Compound & Space group & Theory & Remark & ΔE_f [eV/atom] & experimental value \\
\hline
spinel CdRh2O4 & - & r2SCAN & doubtful & -1.08 & - \\
FeMnPtNi & P2/m, no. 10 & PBEsol & not the ground state & 0.02 & - \\
Zr2NS & P4/mmm, no. 123 & PBE & - & -1.26 & - \\
tin selenide (SnSe) & F-43m, no. 216 & PBEsol & - & -0.12 & SnSe (Pnma): formation enthalpy -88.7 kJ/mol (298.15 K) \\
CsS2O6 & R-3m, no. 166 & r2SCAN+D4 & - & -0.76 & - \\
In2GaP3 & Imm2, no. 44 & PBEsol & - & -0.26 & - \\
HfWMo2N4 & C2/m, no. 12 & AM05 & doubtful: it includes the strain energy of another functional's geometry & -0.90 & - \\
TiMoSi2 & Pmm2, no. 25 & RPBE & doubtful: it includes the strain energy of another functional's geometry & -0.34 & - \\
CdNiO2 & P3m1 & LDA & - & -0.82 & - \\
PbGe7 & P3m1 & PBE & - & 0.11 & - \\
Ge3Sn2C3 & P3m1 & PBE & - & 0.42 & - \\
Ti3AgS3 & P63/mmc, no. 194 & PET-MAD-S 1.6 (machine-learned potential) & - & -1.00 & - \\
GaAl3O6 & R3, no. 146 & PBE & - & -2.68 & - \\
LuTiSi2O7 & C2/c, no. 15 & SevenNet-l3i5 (machine-learned potential) & - & -3.00 & - \\
ZrSi3C4 & R3m & LDA & doubtful: it includes the strain energy of another functional's geometry & -0.09 & - \\
Sc2InGaO6 & R3, no. 146 & PBE & - & -2.57 & - \\
L12 PdCu3 & - & MACE-MPA-0 (machine-learned potential) & - & -0.11 & - \\
KRbSeBr6 & P4/nmm, no. 129 & r2SCAN+D3(BJ) & doubtful: it includes the strain energy of another functional's geometry & -1.22 & - \\
chalcopyrite copper aluminum disulfide & I-42d, no. 122 & WC & doubtful: it includes the strain energy of another functional's geometry & -0.84 & - \\
Cu2AlGaO4 & P-31m, no. 162 & vdW-DF-C09 & doubtful: it includes the strain energy of another functional's geometry & -1.84 & - \\
YCu4Al8 & I4/mmm, no. 139 & LDA & doubtful: it includes the strain energy of another functional's geometry & -0.31 & - \\
ScIn3O6 & Cm, no. 8 & optB86b-vdW & doubtful: it includes the strain energy of another functional's geometry & -2.19 & - \\
NbSn2S3Se3 & P3m1 & PBE+D3(BJ) & - & -0.57 & - \\
β-zinc diphosphide & - & r2SCAN & - & -0.33 & ZnP2 (phase not stated): formation enthalpy -24.3 kcal/mol, or -0.351 eV/atom (298 K) \\
LaWSb3 & Pbcm, no. 57 & PBE & - & -0.35 & - \\
ScGa2AlO6 & R3, no. 146 & PBE & - & -2.51 & - \\
TiYAl2O6 & P4/mmm, no. 123 & r2SCAN & doubtful: it includes the strain energy of another functional's geometry & -3.02 & - \\
Sr2ZnTeO6 & C2/m & PBE & doubtful: it includes the strain energy of another functional's geometry & -1.99 & - \\
SnPtSe4 & P2/m & PET-MAD-S 1.6 (machine-learned potential) & doubtful: it includes the strain energy of another functional's geometry & -0.43 & - \\
KScSTe & R3m, no. 160 & LDA & - & -1.58 & - \\
In3P2As & P3m1, no. 156 & r2SCAN+D3(BJ) & - & -0.37 & - \\
h-boron nitride & - & LAK & doubtful: it includes the strain energy of another functional's geometry & -1.40 & formation enthalpy -59.97 kcal/mol (hexagonal, 298 K, fluorine combustion calorimetry) \\